First-principles data

Compound; System; Method; Remark; Result
SiO2 in the amorphous state; reaction Si-O + HBr → Si-Br + H-O of one molecule with one Si-O bond, product of attack on Si with 4 O ligands, at one bond of length 1.63 Å selected for a low TS, leaving O attached to 2 Si at 122° relative to the bond; r2SCAN+rVV10; a learned potential made the glass; "Si–O distance (attacked atom to leaving atom) 3.28 Å; Si(attacked)–Br(molecule) distance 2.24 Å; interatomic distance between the reacting molecule's Br and the migrating H 2.59 Å; O(leaving)–H(transferred) distance 0.97 Å"
low-k organosilicate glass (SiCOH) with a 2:3 CH3:Si ratio (Si27C18O45H54 supercell); reaction Si-O + NH3 → Si-NH2 + H-O of one molecule with one Si-O bond, at one 1.63 Å bond picked for a low product, with the attacked Si bonded to 3 O and 1 C, and the leaving O to 2 Si at an angle of 138° to the bond, at the transition state; r2SCAN+rVV10; the glass is a bond-switching model; "Si–O distance (attacked atom to leaving atom) 2.38 Å; Si(attacked)–N(molecule) distance 1.86 Å; interatomic distance between the reacting molecule's N and the migrating H 1.06 Å; O(leaving)–H(transferred) distance 1.57 Å"